Computed values

We ran HSE06 on the (101) PtAu4Cu5 surface (space group P4/mmm, No. 123) (11.0 Å film) (remark: doubtful) and found that its WF is 4.8 eV.